{"compound": "TiNiAl4", "space_group": "Amm2", "method": "PBEsol", "incompressibility [GPa]": 121}
{"compound": "TlFe₆Ge", "space_group": "P4/mmm, no. 123", "method": "MACE-MPA-0 (machine-learned potential)", "incompressibility [GPa]": 146}
{"compound": "Au₇Ge", "space_group": "Fm3̄m, no. 225", "method": "PBEsol", "incompressibility [GPa]": 157}
{"compound": "Be₂SrPAs", "space_group": "I4mm, no. 107", "method": "PBEsol", "incompressibility [GPa]": 71}
{"compound": "Sr5Ca3N4Se", "space_group": "Cm", "method": "PBEsol", "incompressibility [GPa]": 44}
{"compound": "InGa4AlP6", "space_group": "P3m1", "method": "PBEsol", "incompressibility [GPa]": 81}
{"compound": "Ir2PtZn4", "space_group": "Cmmm", "method": "SevenNet-l3i5 (machine-learned potential)", "incompressibility [GPa]": 156}
{"compound": "Zn₂AgI₅", "space_group": "P1, no. 1", "method": "MACE-MPA-0+D3(BJ) (machine-learned potential)", "incompressibility [GPa]": 12}